Calculated properties

SiO2(0001) (α-quartz, 9.7 F per nm²) after adsorbing 5.6 HF per nm², 1.44 nm² surface cell
functional: r²SCAN+rVV10
remark: a rebuilt layer, which a real surface needn't reach; from a provisional projection
mean F-Si ICOHP (added F bonded to 1 Si): -9.20 eV
mean F-Si bond order ICOBI (added F bonded to 1 Si): 0.68